Simulation summary

Crystal, Symmetry, Case, Method, Remark, Result
B-Nb2O5, -, F interstitial defect, r2SCAN with HSE06 band edges, a lower state may be missing; the host's gap is unsure; the carriers probably lie mostly on the host's atoms; the guest may have taken a host atom's site, (+1/+2) defect level above the top of the valence band 1.95 eV; (+1/+2) defect level below the bottom of the conduction band 2.11 eV; (-1/+1) defect level above the top of the valence band 2.05 eV; (-1/+1) defect level below the bottom of the conduction band 2.02 eV
the reaction Ir(cod)(Cp)* → Ir(Cp)* + cod* on Ir(211) precovered with 7.7 NH per nm², -, "1.82 nm² cell, cod: 1,5-cyclooctadiene", rev-vdW-DF2, this method missed its lab check on clean surfaces' barriers; the clean surface was searched harder than the layer; DFT didn't follow the whole path; the clean surface's value is doubtful; it binds differently on the clean surface, "ΔE_a,app (covered − clean), with gas-phase reference states 0.56 eV"
hexagonal La2O3, -, "Zn incorporated on the La sublattice, charge +2, spin 3/2, about C3v symmetry, nucleus: La with 7 O at 2.34 to 2.76 Å, 2.75 Å from the atom with the most spin, mean of 3 alike", PBEsol on HSE06 geometries, "a lower, rearranged state exists; the ground state is unsure", atomic spin population (Voronoi partitioning) -0.010 electrons
"Ge_Zn-doped MgZnO2 (Pmc21) at 12.5% site fraction, 2.6×10²¹ Ge/cm³", -, "chemically ordered alloy, neutral supercell dopants, host r2SCAN lattice constants, m site symmetry, SOC neglected", r2SCAN, "not checked against measurements; the host is distorted throughout the cell; another form is close in energy, and other methods may prefer it; the conduction band edge is ill-defined", doping-induced energy shift of the bottom level of the split CB edge manifold -1.641 eV; Bloch spectral weight of the lowest-lying level of the split CB edge 39 %; shift of the second-lowest split CBM level upon doping 0.912 eV; spectral weight carried by the second-lowest level arising from the conduction-band-edge splitting 53 %
zircon-type ZrSiO4, -, "vacancy–H complex (V_O–H_i), charge -2, spin 1/2, about C1 symmetry, nucleus: H with 2 Zr at 1.87 to 2.02 Å, 1 Si at 2.01 Å and 1 O at 2.12 Å, part of the defect, 1.87 Å from the atom with the most spin", PBEsol on HSE06 geometries, -, isotropic component of the ¹H hyperfine tensor -9.79 MHz; axial component b of the ¹H hyperfine tensor (with A∥ = a + 2b) -5.46 MHz; atomic spin population (Voronoi partitioning) 0.105 electrons
the reactant complex of the gas-phase protolysis RhCl3 + (CH3)2NNH2 → Rh(CH3N(CH3)NH)Cl2 + HCl, -, singlet, ωB97X-D3(BJ), -, overall charge on the first reactant's atoms by Hirshfeld (stockholder) partitioning -0.59 e
amorphous Ga-Zn oxide (Ga:Zn = 5:1), -, "O atom (bonded to 3 Ga at 1.86 to 1.96 Å) (the 2nd highest in coupling of 3 such), defect-free, quenched sample 8", LAK on r2SCAN geometries, such values missed their lab check; a learned potential made the glass, ¹⁷O quadrupolar coupling constant C_Q 5.54 MHz
CoSi, "P213, cubic", "unsupported (110) film with a thickness of 0.62 nm, made, N = 12 layers, Si-terminated both sides, cleaved 0.58 Å above the next mixed Co/Si layer, O coverage 3.7 nm⁻² (ordered, top face only)", PBEsol on rescaled r2SCAN geometries, not checked against measurements, [E(slab + n O) − E(slab) − (n/2) E(O2)]/n without ZPE -3.14 eV